Simulation summary

Calculations on Be$_2$SeTe [I$\bar{4}$2d, #122] with PET-MAD-S 1.6 (machine-learned potential) yield a volume of 19.8 Å³ per atom. Calculations on Bi substituting for Sb in tetradymite-type Sb2SeTe2 [R-3m] (1 in 14) with r2SCAN+D3(BJ) yield a substitution energy of -0.36 eV. With HSE06, we obtain for the (100) surface of BaCaSb [P4/nmm] (7.4 Å film) (remark: doubtful: it includes the strain energy of another functional's geometry) a surface energy of 0.41 J/m². With HSE06, we obtain for the Rh$_5$Pt$_2$(100) surface [I4/mmm, #139] (5.4 Å thick film) a computed band gap of 0.00 eV. With r2SCAN, we obtain for Hf-site Al in 1T-HfTe$_2$ [P$\bar{3}$m1, #164] (1 out of 9) a density of states within about 0.4 eV of the Fermi level of 0.195 states/eV per atom. With r2SCAN+D3(BJ)-ATM, we obtain for Sr$_3$PtSn$_3$ [P$\bar{1}$, #2] a density of states within about 0.4 eV of the Fermi level of 0.401 states/eV per atom. With PBEsol, we obtain for Ga substituting for B in Mo2FeB2 [P4/mbm] (1 in 12) a substitution energy of 2.71 eV. With r2SCAN+rVV10, we obtain for S-site P in Ag$_2$In$_2$STe$_3$ [C2, #5] (1 out of 4) a substitution energy of 1.60 eV. Calculations on the (100) surface of Rb4KF5 [I4/mmm] (3.9 Å film) with PBEsol yield an ionization energy of 5.66 eV. Calculations on Li$_6$AsSb [P$\bar{6}$m2, #187] with AM05 yield a computed widest gap near the Fermi level of 0.340 eV and a computed gap between filled and empty levels of 0.340 eV. With PET-OMAD-S (machine-learned potential), we obtain for Ga$_6$P$_5$As [C2, #5] a bulk modulus of 75 GPa. Calculations on Nb$_3$WMo$_6$ [P2$_1$/m, #11] with PBEsol yield a density of states within about 0.4 eV of the Fermi level of 0.523 states/eV per atom, a shear modulus (Hill average) of 114.5 GPa, a Young's modulus (Hill average) of 298.8 GPa, a Poisson's ratio (Hill average) of 0.305, a longitudinal speed of sound in a polycrystal of 6.140 km/s and a transverse speed of sound in a polycrystal of 3.253 km/s. Calculations on Hf4ZrTi3O4 [Cm] with r2SCAN yield a mean distance from Ti to its 3 nearest neighbours of 2.224 Å and a mean distance from Zr to its 3 nearest neighbours of 2.311 Å. Calculations on O-site N in Ra$_2$LuMoO$_6$ [I4/mmm, #139] (1 out of 18) with r2SCAN yield a lattice constant a of 5.941 Å, a lattice constant c of 8.454 Å, a mean distance from the doped site to its 2 nearest neighbours of 2.061 Å and a change in volume per atom of 0.491 %. With PET-MAD-S 1.6 (machine-learned potential), we obtain for the neutral N self-interstitial in Y$_9$Al$_3$N$_2$ [P$\bar{3}$m1, #164] (pure-element reservoirs, 28-atom supercell) a formation energy of -4.93 eV. With MACE-MPA-0 (machine-learned potential), we obtain for La$_2$PbSnO$_6$ [R3, #146] a bulk modulus of 101 GPa. With r2SCAN, we obtain for Ga$_3$AlAsSb$_3$ [P1, #1] a lattice constant a of 4.268 Å, a lattice constant b of 7.381 Å and a lattice constant c of 7.391 Å. Calculations on Pd$_4$S [P$\bar{4}$2$_1$c, #114] with r2SCAN yield a density of 10.17 g/cm³, a mean distance to the nearest neighbour of 2.343 Å, a lattice constant a of 5.154 Å, a lattice constant c of 5.626 Å and a mean distance from S to its 8 nearest neighbours of 2.418 Å. As measured, it has a density of 10.27 g/cm³ (single crystal, 298 K) and a = 5.115, c = 5.59 Å (tetragonal, Pd4Se type). With PBEsol, we obtain for Mg$_6$GeO$_8$ [Fm$\bar{3}$m, #225] a volume of 9.9 Å³ per atom. Calculations on the Ba$_2$CuZn(010) surface [Amm2, #38] (14.0 Å thick film) with PBEsol yield a density of states within about 0.2 eV of the Fermi level of 0.842 states/eV per atom. Calculations on the (11-20) surface of BaSrZnAl [R3m] (6.7 Å film) with PBEsol yield a work function of 2.92 eV. Calculations on Ti$_2$FeIr$_2$PdZn$_2$ [P$\bar{4}$m2, #115] with r2SCAN yield a lattice constant a of 4.233 Å, a lattice constant c of 6.120 Å, a density of 11.71 g/cm³, a mean distance to the nearest neighbour of 2.585 Å and a mean distance from Zn to its 14 nearest neighbours of 2.785 Å. With PBEsol, we obtain for Au-site Pt in CoAuSn$_6$ [R$\bar{3}$, #148] (1 out of 4) a density of states within about 0.4 eV of the Fermi level of 0.558 states/eV per atom. With HSE06, we obtain for a neutral Sb-on-In antisite defect (site 4 of 5) in In$_5$SnSb$_3$Te [P1, #1] (30 atoms/cell) a computed widest gap near the Fermi level of 0.508 eV and a computed gap between filled and empty levels of 0.508 eV.